Calculated properties

Formula & Space group & Case & Theory & Computed band gap [eV] & observed \\
\hline
ScFeC2 & Amm2 & +1.6% biaxial strain in the (001) plane, other dimensions held & PBEsol+DMFT & 0.00 & - \\
SrRu2Pb2 & I4/mmm & on the lattice of SrRu2Ge2 & WC & 0.00 & - \\
beta-CNb₂ & - & -3% strain along [11-20], no Poisson relaxation & DFT-r2SCAN & 0.00 & unstrained NbC0.5 (alloy, orthorhombic): band gap 0 eV (a metal, no gap) \\
α-tetrathiafulvalene (C₆H₄S₄) & - & - & mBEEF & 1.72 & - \\
In₂Se₄Sn & R-3m & R-3m ordered phase, 40% dissimilar pairs & SG4 & 0.00 & - \\
CuInMg₂Se₄ & P1 & Cm ordered phase, 46% dissimilar pairs & DFT-HSE06 & 1.02 & - \\
GaMg₃Y₄ & P4/mmm & +4.5% (001) biaxial strain, out-of-plane dimension fixed & DFT-PBEsol & 0.00 & - \\
Ca₆LiN₃Na₂Se₃ & C2/m & +3% (100) biaxial strain, out-of-plane dimension fixed & DFT-HSE06 & 1.72 & - \\
Se₆TaTi₂ & C2/m & -3.6% (001) biaxial strain, out-of-plane dimension fixed & r2SCAN+SOC & 0.00 & - \\
As₂CrTi & Pmc2₁ & in the TiMoAs₂ lattice & BLYP & 0.00 & - \\
SbGaS3 & R3m & - & r2SCAN+rVV10 & 0.65 & - \\
AgGaMg₂SeTe₃ & Cc & - & CAM-B3LYP & 3.72 & - \\
Cd₂S₂SnTe & P-3m1 & - & TPSS & 0.00 & - \\
Al₄CoPtRh₂ & R-3m & -2% isotropic strain within the (0001) plane & DFT (LDA) & 0.00 & - \\
Se₂SnTe₂Ti & P2/m & - & r2SCAN+D3(BJ) & 0.00 & - \\
Al₆Ga₂Rh & P-62m & - & DFT-r2SCAN & 0.00 & - \\
Co₃Pt₂ & P-3m1 & +1.5% isotropic strain within the (0001) plane & WC & 0.00 & - \\
As₂Ga₄NP & R3m & - & DFT-HSE06 & 0.00 & - \\
Al₂Np & Fd-3m & - & DFT-r2SCAN & 0.00 & band gap 0 eV (MgCu2 type, metallic, no gap) \\
L10 VIr & P4/mmm & - & DFT-PBEsol & 0.00 & - \\
Ge₄MnRh₂ & P4/mmm & - & DFT-HSE06 & 0.00 & - \\
HITeZr & R3m & - & HSE06+D3(BJ) & 1.73 & - \\
BPd₃Sc & Pm-3m & in the LaPd₃B lattice & DFT-HSE06 & 0.00 & - \\
CuF₆Ge & P-3 & - & BEEF-vdW & 0.00 & - \\
As₄S₈Sn & F-43m & at 4.5 GPa & DFT-HSE06 & 1.45 & - \\
NbS & P-6m2 & +0.75% uniaxial strain along [1-100] & LDA (VWN) & 0.00 & - \\
IrNb₂O₈Ru & Imm2 & +1% isotropic strain within the (001) plane & DFT-HSE06 & 1.41 & - \\
C₄N₅S₃ & P-1 & uniaxial [010] strain of +1% & HSE12 & 0.00 & - \\
MnP-type TeZr & Pnma & +3% [010]/[001] shear strain & DFT-PBEsol & 0.00 & - \\
As₂CdNa₄ & R-3m & -1.2% isotropic strain within the (0001) plane & GW (G0W0 from r2SCAN) & 1.42 & - \\
Ge₂Nb₂TaV & Immm & - & TPSS & 0.00 & - \\
AsIn₄NP₂ & P3m1 & - & WC & 0.00 & - \\